[r2SCAN] orthorhombic RhSi [Pnma, #62], Cu solute, chemical-potential range limited by precipitation of the pure elements or by vacancies forming spontaneously, without other compounds as competing phases (remark: this method missed its lab check; this route is in doubt): equilibrium activation energy of diffusion by Rh vacancies, from its most stable site (Rh-rich) = 6.44 eV, equilibrium activation energy of diffusion by Rh vacancies, from its most stable site (Si-rich) = 3.90 eV
[PBEsol on r²SCAN geometries] cubic RhAl [Pm-3m, #221], Cu solute, chemical-potential range limited by precipitation of the pure elements or by vacancies forming spontaneously, without other compounds as competing phases (remark: the same calculation in r2SCAN missed its lab check; this route is in doubt): equilibrium activation energy of diffusion by Rh vacancies, from its most stable site (Rh-rich) = 8.12 eV, equilibrium activation energy of diffusion by Rh vacancies, from its most stable site (Al-rich) = 3.39 eV